Calculated properties

* U5Ge3Si (space group P63/mcm): DFT-PBE density ρ 12.94 g cm⁻³, energy above the lowest-energy combination of other phases 67 meV atom⁻¹, atomization energy per atom 5.44 eV per atom, DOS(E_F) 2.22 per eV per atom
* Rb7Pt6Sb4 (space group R-3m): DFT-r2SCAN density ρ 7.23 g cm⁻³, atomization energy per atom 3.34 eV per atom, DOS(E_F) 0.46 per eV per atom
* Rb2HgGePo4 (space group I-42m): r2SCAN+rVV10 density ρ 7.19 g cm⁻³, atomization energy per atom 2.51 eV per atom
* PtB (space group P63/mmc): DFT-PBE density ρ 15.33 g cm⁻³, energy above the lowest-energy combination of other phases 258 meV atom⁻¹, atomization energy per atom 5.83 eV per atom, DOS(E_F) 0.47 per eV per atom; vs experimental value: density 17.25 g/cm³ (hexagonal, theoretical density)
* Li3PO4 (space group I-42m): DFT-r2SCAN density ρ 2.51 g cm⁻³, energy above the lowest-energy combination of other phases 19 meV atom⁻¹, atomization energy per atom 5.00 eV per atom; vs experimental value: Li3PO4 (lithiophosphate, Pmn21): density 2.46 g/cm³ (measured specific gravity)
* Tl3Hg2ScO3 (space group P21/m): r2SCAN+rVV10 density ρ 10.08 g cm⁻³, atomization energy per atom 3.77 eV per atom
* LaTeCl (space group Pnma): DFT-PBE density ρ 5.81 g cm⁻³, atomization energy per atom 4.69 eV per atom
* BaMgSiO4 (space group P63): DFT-r2SCAN density ρ 3.98 g cm⁻³, energy above the lowest-energy combination of other phases 26 meV atom⁻¹, atomization energy per atom 5.98 eV per atom